AlP (space group F-43m) doped with Ge to 1.5×10²¹ cm⁻³ (6.25% substitution of P) (periodic array of neutral dopants, at the undoped r2SCAN lattice, no spin-orbit coupling) was studied in r2SCAN (remark: not checked against measurements; its carriers are neither clearly free nor bound; the valence band edge is ill-defined), where its calculated band center of the Ge p-derived in-gap state above the valence band edge equals 0.05 eV, its calculated low-energy edge of the Ge p gap level, E − E_V equals -0.22 eV, its calculated top of the Ge p impurity level in the band gap, relative to the valence band maximum equals 0.39 eV, its occupation of the in-gap Ge p state equals 89 % and its share on Ge of the Ge p level in the gap equals 33 %.